orthorhombic MnCuCs<sub>2</sub>I<sub>2</sub>Cl<sub>4</sub> [Fmmm, no. 69] by GGA-PBEsol => highest zone-center phonon frequency of the computed cell 331.4 1/cm, largest local magnetic moment (spin contribution) 3.863 Bohr magnetons
tetragonal AgSbHF<sub>5</sub> [I4mm, no. 107] by SevenNet-0 (machine-learned potential) => highest zone-center phonon frequency of the computed cell 1739 1/cm
monoclinic K<sub>2</sub>CsHSe<sub>2</sub>O<sub>8</sub> [Cm, no. 8] by MACE-MPA-0 (machine-learned potential) => highest zone-center phonon frequency of the computed cell 1990 1/cm
orthorhombic In<sub>2</sub>Rh<sub>4</sub>VNb<sub>3</sub> [Amm2, no. 38] by GGA-PBEsol => highest zone-center phonon frequency of the computed cell 271.5 1/cm, formation energy referenced to the I4/mmm phases of V<sub>2</sub>Rh<sub>2</sub>In and Nb<sub>2</sub>Rh<sub>2</sub>In 21.88 meV per atom
BaSrSn2O4 [Pmm2] by MACE-MPA-0 (machine-learned potential) => highest zone-center phonon frequency of the computed cell 633.4 1/cm, formation energy referenced to the Pmmn phases of SrSnO<sub>2</sub> and BaSnO<sub>2</sub> 17.45 meV per atom
Cd2Zn8Se3S5Te2 [C2] by SevenNet-l3i5 (machine-learned potential) => highest zone-center phonon frequency of the computed cell 281.5 1/cm, formation energy referenced to the Imm2 phases of CdZn<sub>4</sub>Se<sub>4</sub>Te and CdZn<sub>4</sub>S<sub>4</sub>Te 7.033 meV per atom
CsRbAu2O2 [Immm] by r²SCAN+D3(BJ)-ATM => highest zone-center phonon frequency of the computed cell 549.2 1/cm, formation energy referenced to the I4/mmm phases of RbAuO and CsAuO 7.127 meV per atom
K₂TiBrCl₅ [I4mm] by PET-OMat-S (machine-learned potential) => highest zone-center phonon frequency of the computed cell 322.0 1/cm
orthorhombic Cu<sub>2</sub>Y<sub>3</sub>GdO<sub>8</sub> [Amm2, no. 38] by MACE-MPA-0 (machine-learned potential) => highest zone-center phonon frequency of the computed cell 563.4 1/cm
monoclinic AuCa<sub>2</sub>AsO<sub>6</sub> [C2/m, no. 12] by MACE-MPA-0 (machine-learned potential) => highest zone-center phonon frequency of the computed cell 664.3 1/cm
orthorhombic Ga<sub>3</sub>AlCd<sub>4</sub>Y<sub>4</sub> [Imm2, no. 44] by PET-OMat-S (machine-learned potential) => highest zone-center phonon frequency of the computed cell 281.1 1/cm
CaPtGe [P213] by GGA-PBEsol => highest zone-center phonon frequency of the computed cell 269.4 1/cm, Poisson's ratio ν<sub>H</sub> in the Hill approximation 0.447
monoclinic Sc<sub>3</sub>La<sub>3</sub>As<sub>2</sub>S [Cm, no. 8] by SevenNet-l3i5 (machine-learned potential) => highest zone-center phonon frequency of the computed cell 284.1 1/cm, Poisson's ratio ν<sub>H</sub> in the Hill approximation 0.351, longitudinal sound velocity v<sub>l</sub> (polycrystalline) 3.815 km s⁻¹, isotropic aggregate V<sub>S</sub> 1.829 km s⁻¹, Debye temperature (elastic) 208.7 K
orthorhombic Ni<sub>2</sub>Li<sub>3</sub>NaK<sub>2</sub>O<sub>4</sub> [C222, no. 21] by PET-OMat-S (machine-learned potential) => highest zone-center phonon frequency of the computed cell 660.2 1/cm
trigonal NbTaSrBa<sub>3</sub>O<sub>9</sub> [P3m1, no. 156] by GGA-PBEsol => highest zone-center phonon frequency of the computed cell 828.1 1/cm
Cu2MgZnP4O14 [C2] by MACE-MPA-0 (machine-learned potential) => highest zone-center phonon frequency of the computed cell 1096 1/cm, formation energy referenced to the C2/c phases of CuZnP<sub>2</sub>O<sub>7</sub> and CuMgP<sub>2</sub>O<sub>7</sub> -0.916 meV per atom